Calculated properties

PBEsol run on IrPtAg2Cu6 (#6) (remark: doubtful) finished: E_mix (ref. PtAgCu3 and IrAgCu3, both R3m) = 3.176 meV per atom